Simulation summary

M'-TaLuO4 (#13) by r2SCAN → electron hopping activation energy Ea 0.19 eV